First-principles data

crystal; system; method; ¹¹B quadrupolar coupling constant CQ [MHz]; nuclear quadrupole coupling asymmetry η; ∫(ρ↑ − ρ↓) dV over the atom's Voronoi cell [electrons]; l = 0 projected spin population in the atom's PAW sphere [electrons]; integrated p spin density inside the atomic PAW sphere [electrons]
h-boron nitride; Mg substituting for B (Mg_B), at the measured lattice, charge 0, spin 1/2, about C1 symmetry, nucleus: B with 3 N at 1.41 to 1.47 Å, 3.97 Å from the atom with the most spin; hybrid DFT (HSE06); 3.64; 0.21; 0.006; 0.001; 0.004